compound, space group, system, theory, remark, result, experiment
RuNiSi2, "P4/mmm, #123", -, RPBE, doubtful: it includes the strain energy of another functional's geometry, formation energy from the elements -0.39 eV atom⁻¹, -
layered hexagonal AlN, -, "(11-20) facet, 9.9 Å thick film", LDA, -, ionization potential 4.98 eV, "AlN (P63mc): ionisation energy 9.5 eV (air-exposed epitaxial film, unchanged after sputter and anneal, synchrotron ARUPS)"
ordered Ge0.4Si0.6, "C2/m, #12", "silicon-site boron (site 2 of 3), B doping level: 16.7%", PBE, -, a 12.78 Å; b lattice parameter 3.736 Å; unit-cell edge length c 9.470 Å; average bond length at the dopant site (4 nearest neighbors) 2.101 Å; lattice volume change on a per-atom basis -8.879 %, -
TiTa2W3, "P2/m, #10", "(100) facet, 11.2 Å thick film", PBEsol, doubtful: it includes the strain energy of another functional's geometry, surface energy σ 3.43 J m⁻², -